{"formula": "CsCl-type LiAu", "sg": "Pm-3m", "case": "+1% biaxial strain in the (111) plane", "xc": "r2SCAN", "theoretical density [g/cm^3]": 11.44, "(111) out-of-plane strain [%]": -0.568}
{"formula": "cubic F3 Hg1 Ni1", "sg": "Pm-3m", "case": "collinear AFM, moments changing sign from one (111) plane to the next", "xc": "PBEsol", "theoretical density [g/cm^3]": 8.320, "mean nearest-neighbor separation [angstrom]": 2.156}
{"formula": "tetragonal Ca2 O6 Sn1 Zr1", "sg": "I4/m", "xc": "PBE", "theoretical density [g/cm^3]": 4.855, "mean nearest-neighbor separation [angstrom]": 2.150, "a [angstrom]": 5.675, "length of lattice vector c [angstrom]": 8.200, "average Sn-site bond length (6 nearest neighbors) [angstrom]": 2.068}
{"formula": "rutile-type SiO2", "xc": "PBE", "theoretical density [g/cm^3]": 4.133, "mean nearest-neighbor separation [angstrom]": 1.775, "a [angstrom]": 4.234, "length of lattice vector c [angstrom]": 2.693, "average Si-site bond length (6 nearest neighbors) [angstrom]": 1.796, "experimental value": "density = 4.28 g/cm³ (stishovite, calculated from X-ray cell), a = 4.18, c = 2.66 Å (stishovite, 298 K)"}
{"formula": "cubic Al1 La1 O6 Sn1 Ti1", "sg": "F-43m", "xc": "PBEsol", "theoretical density [g/cm^3]": 6.312, "mean nearest-neighbor separation [angstrom]": 2.061, "a [angstrom]": 7.668, "average Sn-site bond length (12 nearest neighbors) [angstrom]": 2.711}
{"formula": "cubic Cu1 Mn2 Pt1", "sg": "F-43m", "xc": "PBEsol", "remark": "not the ground state", "theoretical density [g/cm^3]": 11.57, "mean nearest-neighbor separation [angstrom]": 2.580, "a [angstrom]": 5.958, "average Cu-site bond length (8 nearest neighbors) [angstrom]": 2.580}
{"formula": "trigonal As1 Au1 Cl1 In1", "sg": "P3m1", "xc": "PBE+D3(BJ)", "theoretical density [g/cm^3]": 6.019, "mean nearest-neighbor separation [angstrom]": 2.613, "a [angstrom]": 4.319, "length of lattice vector c [angstrom]": 7.208, "average Cl-site bond length (3 nearest neighbors) [angstrom]": 2.788}
{"formula": "hexagonal C1 In1 Ta2", "sg": "P63/mmc", "xc": "PBE", "theoretical density [g/cm^3]": 12.85, "mean nearest-neighbor separation [angstrom]": 2.402, "a [angstrom]": 3.172, "length of lattice vector c [angstrom]": 14.50, "average Ta-site bond length (3 nearest neighbors) [angstrom]": 2.189}
{"formula": "MnCo3Ni", "sg": "R3m", "xc": "r2SCAN", "theoretical density [g/cm^3]": 8.434, "mean nearest-neighbor separation [angstrom]": 2.483, "a [angstrom]": 2.560, "length of lattice vector c [angstrom]": 30.23, "average Mn-site bond length (12 nearest neighbors) [angstrom]": 2.546}
{"formula": "rhombohedral Al2 C1 S1", "sg": "R-3m", "xc": "PBEsol", "theoretical density [g/cm^3]": 3.397, "mean nearest-neighbor separation [angstrom]": 2.206, "a [angstrom]": 3.185, "length of lattice vector c [angstrom]": 16.36, "average Al-site bond length (3 nearest neighbors) [angstrom]": 2.107}
{"formula": "monoclinic Hf1 Ru1 S8 V2", "sg": "P2/m", "xc": "LDA", "theoretical density [g/cm^3]": 5.350, "mean nearest-neighbor separation [angstrom]": 2.312, "a [angstrom]": 5.830, "unit-cell parameter b [angstrom]": 3.334, "length of lattice vector c [angstrom]": 10.19, "conventional unit-cell parameter β [°]": 90.81}
{"formula": "BaO2", "sg": "Pnma", "xc": "r2SCAN", "theoretical density [g/cm^3]": 5.625, "mean nearest-neighbor separation [angstrom]": 1.813, "a [angstrom]": 8.601, "unit-cell parameter b [angstrom]": 5.366, "length of lattice vector c [angstrom]": 4.331, "experimental value": "BaO2 (tetragonal, I4/mmm): density = 5.43 g/cm³"}